First-principles data

According to DFT-r2SCAN, the (11-20) facet of BeZnTe2 in P3m1, No. 156 (film thickness 6.2 Å) has a surface energy σ of 0.31 J/m2.